Computed values

According to r2SCAN+rVV10, Nd-doped rocksalt AlN with 8.33% of the cation sites substituted (σ = 0, single SQS configuration, Al₄₄Nd₄N₄₈) (remark: this method missed its lab check) has an energy relative to the wurtzite phase of 427.9 meV per formula unit.